Calculations on a (3-2-12) slab of YPb6Te7 (R-3, no. 148) with r2SCAN+rVV10 yield a work function of 3.38 eV.
With PBEsol, we obtain for a (110) slab of ReHf (Pm-3m, no. 221) a work function of 4.59 eV.
Calculations on the (10-4) surface of BaSrIr (P21/m) with r2SCAN+rVV10 yield a work function of 2.49 eV.
Calculations on a (101) slab of V2Ta2C3 (C2/m, no. 12) with r²SCAN yield a work function of 3.60 eV.
Calculations on a (001) slab of Al4RhBa (Pmma, no. 51) with r²SCAN yield a work function of 1.94 eV.
Calculations on a (101) slab of SnNi2Zr2 (P42/mnm, no. 136) (no spin) with r²SCAN yield a work function of 3.77 eV.
With r²SCAN, we obtain for a (10-1) slab of CoMnSi2 (P21, no. 4) a work function of 4.77 eV.
With r²SCAN, we obtain for a (105) slab of Sc3GeS2 (Immm, no. 71) a work function of 3.18 eV.